DFT results

- C15H20N4 in C2/m: r2SCAN+rVV10 shifted to the HSE06 gap refractive index (589 nm, 34° from c) 1.71, real part of the refractive index at 589 nm with the electric field 42° off the a axis 1.74, n (E ∥ b, λ = 589 nm) 1.77